Crystal	System	Theory	Remark	Result
amorphous In-Ga-Zn-O (In:Ga:Zn = 3:1:1)	In atom (bonded to 6 O at 2.12 to 2.27 Å), defect-free, quenched sample 2	LAK on r2SCAN geometries	such values missed their lab check, which had only other elements; a learned potential made the glass	¹¹⁵In quadrupolar coupling constant C_Q -127 MHz
amorphous In-Ga-Zn-O (In:Ga:Zn = 2:2:1)	In atom (bonded to 6 O at 2.07 to 2.25 Å), defect-free, quenched sample 7	r2SCAN with semicore states	such values missed their lab check, which had only other elements; a learned potential made the glass	¹¹⁵In quadrupolar coupling constant C_Q -148 MHz
amorphous In-Ga-Zn oxide (In:Ga:Zn = 4:1:1)	In atom (bonded to 6 O; 3.82 Å from the defect) at interstitial H (charge -1; as H on metal; nearest metals In at 1.8 Å, In at 2.1 Å, Zn at 2.2 Å, Zn at 2.8 Å and Ga at 3.0 Å)	r2SCAN	such values missed their lab check, which had only other elements; a learned potential made the glass; the structure isn't a minimum in HSE06; usually not the lowest form at this charge	¹¹⁵In quadrupolar coupling constant C_Q -237 MHz; ηQ 0.88
amorphous In-Ga-Zn-O (In:Ga:Zn = 2:1:2)	In atom (bonded to 5 O; 3.90 Å from the defect) at an O vacancy (charge 0; the missing O was bonded to 1 In, 1 Ga and 2 Zn; nearest metals Zn at 1.5 Å, Ga at 1.7 Å, In at 1.9 Å, Zn at 2.6 Å and Zn at 3.6 Å)	LAK on r2SCAN geometries	such values missed their lab check, which had only other elements; a learned potential made the glass; the sign means little, as η is near 1	¹¹⁵In quadrupolar coupling constant C_Q 155 MHz
a-In2O3	In atom (bonded to 6 O at 2.07 to 2.34 Å) (the higher in coupling of 2 such), defect-free, quenched sample 1	r2SCAN	such values missed their lab check, which had only other elements; a learned potential made the glass	¹¹⁵In quadrupolar coupling constant C_Q 246 MHz; ηQ 0.77
low-density amorphous structure of InGaZnO4 at 5.53 grams per cubic centimetre	In atom (bonded to 6 O; 3.18 Å from the defect) at an O vacancy holding two H (charge 0; as two H on metals; the missing O was bonded to 2 In and 1 Zn; nearest metals In at 2.0 Å, Zn at 2.1 Å, In at 2.1 Å, Zn at 3.6 Å and Zn at 3.6 Å)	LAK on r2SCAN geometries	such values missed their lab check, which had only other elements; a learned potential made the glass	¹¹⁵In quadrupolar coupling constant C_Q -158 MHz
amorphous In-Ga-Zn-O (In:Ga:Zn = 5:1:3)	In atom (bonded to 6 O; 3.55 Å from the defect) at interstitial H (charge -1; as a hydroxyl; nearest metals Zn at 2.6 Å, In at 2.6 Å, Zn at 3.0 Å, In at 3.0 Å and In at 3.2 Å)	HSE06 on r2SCAN geometries	such values missed their lab check, which had only other elements; a learned potential made the glass; it may ionize in a larger cell; metals trap two of the electrons, and in HSE06 such forms are almost never as stable as charge +1; includes a lasting rearrangement of the glass	¹¹⁵In quadrupolar coupling constant C_Q -354 MHz
amorphous In-Ga-Zn-O (In:Ga:Zn = 10:1:1)	In atom (bonded to 6 O at 2.09 to 2.41 Å), defect-free, quenched sample 2	r2SCAN	such values missed their lab check, which had only other elements; a learned potential made the glass	¹¹⁵In quadrupolar coupling constant C_Q 205 MHz; ηQ 0.58